Within ωB97X-D3(BJ), gaseous IrCp(NH3) (name: ammine(cyclopentadienyl)iridium) is found to have a shortest Ir–C bond length (central atom to ligand) of 2.164 Å, a center-to-ligand d_max(Ir–C) of 2.309 Å, a r(Ir-N) of 2.137 Å and a Cp(centroid)–Ir–N angle of 146 degrees.
the Cl–Rh pair (neutral atoms, isolated) (lowest electronic state found, relative to the separate atoms) was studied in scalar-relativistic ωB97M-V (remark: not checked against measurements), where its interaction energy at a separation of 2 Å equals -3.208 eV.
AlI_ads on molybdenum (321) was studied in optB88-vdW//rev-vdW-DF2 (remark: the same calculation in rev-vdW-DF2 missed its lab check), where its adsorption energy, with more negative values meaning stronger binding equals -3.94 eV and its ΔE_f (vs. Al(s), HI(g), H2(g)) equals -3.62 eV.
Within PBE0-D3(BJ)//ωB97X-D3(BJ), the gas-phase dissociative electron attachment e⁻ + SbH2(NEtMe) → SbH2⁻ + NEtMe (remark: not checked against measurements) is found to have a thermochemical threshold at 0 K of 0.61 eV.
Within PBE0-D3(BJ) on r2SCAN+rVV10 geometries, the reaction Si-O + HF → Si-F + H-O of one molecule with one Si-O bond in silicon oxycarbide (amorphous, 9 at% C, 0 at% H, model formula Si42C10O64) (mean over 3 typical bonds) (remark: the same calculation in r2SCAN+rVV10 missed its lab check on reaction energies; the glass is a bond-switching model; at some sites the attacked bond doesn't fully break) is found to have an overall reaction energy from the free gas molecule and guest-free glass to the product (negative if downhill) of 0.42 eV.
Within PBEsol + Boltzmann transport with a constant relaxation time, cubic Laves phase LaOs2 (r2SCAN structure) (remark: the same calculation in r2SCAN missed its lab check on Hall coefficients for a constant mean free path) is found to have an ordinary R_H at 295 K (low-field limit, negative if electron-like) of 2.02 ×10⁻¹⁰ m³/C.
Within RPBE on r2SCAN+rVV10 geometries, one Rh atom on free-standing monolayer h-BN with a six-atom hole (one ring) (remark: the same calculation in r2SCAN+rVV10 missed its lab check) is found to have an E_sheet + E_free atom − E_sheet+atom at the most stable site of 5.73 eV and an energy relative to an adatom on the pristine sheet at its deepest site of -5.13 eV.
Re on the Hf site in monoclinic HfO2 (P2_1/c, No. 14) (in its lowest form at each charge) was studied in HSE06 (remark: the supercell may bias an open shell's anisotropy; not checked against measurements), where its ΔE_f (q = +1, E_F = E_VBM) at a hydrostatic volume change ΔV/V_0 = -1.5% equals -110 meV, its ΔE_f (q = +1, E_F = E_VBM) at a hydrostatic volume change ΔV/V_0 = +1.5% equals 99 meV, its formation energy at -2% (001) biaxial strain relative to the unstrained crystal, charge state +1, Fermi level at the valence band maximum equals -271 meV, its formation energy at +2% (001) biaxial strain relative to the unstrained crystal, charge state +1, Fermi level at the valence band maximum equals 170 meV, its formation energy relative to the unstrained crystal at -1% strain under [100] uniaxial stress, charge +1, Fermi energy at the valence band edge equals -56 meV and its formation energy relative to the unstrained crystal at +1% strain under [100] uniaxial stress, charge +1, Fermi energy at the valence band edge equals 55 meV.
the elementary step CH2C* → CHC* + H* on the N-terminated (10-11) surface of ε-phase TaN was studied in harmonic transition-state theory on r2SCAN+rVV10//rev-vdW-DF2 (remark: the same calculation in rev-vdW-DF2 missed its lab check on barriers), where its log10 of the forward rate constant in s⁻¹ at 200 °C equals 8.1, its log10 of the forward rate constant in s⁻¹ at 300 °C equals 8.9, its log10 of the forward rate constant in s⁻¹ at 400 °C equals 9.5 and its log10 of the backward rate constant in site⁻¹ s⁻¹ at 300 °C and unit coverages equals 3.2.
Within r2SCAN + Boltzmann transport with a constant mean free path, Cs5Hg19 (I4/m, No. 87) (r2SCAN structure) (remark: not checked against measurements) is found to have a transverse ordinary magnetoresistance Δρ/ρ_0 (three-axis mean, B × mean free path = 100 T·nm) of 6.2 %, a transverse ordinary magnetoresistance Δρ/ρ_0 (three-axis mean, B × mean free path = 1000 T·nm) of 95 %, a relative resistivity change from orbital motion in a longitudinal magnetic field, averaged over three axes at Bℓ = 100 T nm of 2.3 % and a relative resistivity change from orbital motion in a longitudinal magnetic field, averaged over three axes at Bℓ = 1000 T nm of 27 %.
rs-MgO ((001) film at 0% biaxial strain, space group Fm-3m) was studied in HSE06 on r2SCAN+rVV10 geometries (remark: not checked against measurements), where its calculated electronic band gap equals 6.66 eV.
Within PBE0-D3(BJ)//ωB97X-D3(BJ), the gas-phase dissociative ionization e⁻ + PO(OMe)2 → P(OMe)2⁺ + O + 2 e⁻ (remark: not checked against measurements) is found to have a thermochemical threshold at 0 K of 11.90 eV.
gaseous BMe(OtBu) (name: (tert-butoxo)(methyl)boron) was studied in r2SCAN-D4//ωB97X-D3(BJ) (remark: not checked against measurements), where its vertical ionization potential equals 7.05 eV, its first adiabatic ionization energy equals 5.39 eV, its adiabatic EA equals -0.08 eV and its VDE (anion) equals 0.21 eV.
an O vacancy with added NH near the interface of amorphous HfO2 on amorphous In3GaZn2O8 (0.5 Å into the amorphous In3GaZn2O8 from interface 1) was studied in r²SCAN (remark: one site in one model; a metastable level in HSE06; the glass itself may hold the carrier; the passivant doesn't stay bonded at the defect; includes a wider rearrangement of the stack; the same calculation in HSE06 missed its lab check), where its thermodynamic transition level ε(+4/+3) relative to the valence band maximum of amorphous In3GaZn2O8 equals 0.36 eV, its thermodynamic transition level ε(+3/+2) relative to the valence band maximum of amorphous In3GaZn2O8 equals 0.40 eV and its thermodynamic transition level ε(+2/+1) relative to the valence band maximum of amorphous In3GaZn2O8 equals 0.24 eV.
Within ωB97M-V//ωB97X-D3(BJ), the gas-phase dissociation SiFBrI2⁻ → SiFI2⁻ + Br (remark: not checked against measurements) is found to have an energy of dissociation at 0 K of 2.07 eV.
La migration by the vacancy mechanism in Al3Sc (Pm-3m) (on Al's site, paired with a vacancy of Al) was studied in r²SCAN (remark: this method missed its lab check), where its diffusion activation energy at constant vacancy concentration equals 0.76 eV.